formula	system	method	remark	¹⁷O quadrupolar coupling constant C_Q [MHz]	electric field gradient asymmetry parameter
InGaZnO₄ quenched into the amorphous state at 3 K ps⁻¹	O atom (bonded to 1 In, 1 Ga and 1 Zn at 1.82 to 2.12 Å), defect-free, quenched sample 5	r²SCAN	such values missed their lab check; a learned potential made the glass	3.77	0.19